N in an interstitial position adjacent to N in an interstitial position in baddeleyite-type HfO$_{2}$ (charge +1, spin 1/2, about C1 symmetry, nucleus: Hf with 7 O at 2.08 to 2.30 Å and 1 N at 2.39 Å, 3.27 Å from the atom with the most spin) was studied in HSE06 (remark: this charge is never the stable one; the isotropic part lacks core polarization), where its isotropic hyperfine coupling constant of ¹⁷⁷Hf equals -6.13 MHz and its b(¹⁷⁷Hf) in A∥ = a + 2b equals 1.45 MHz.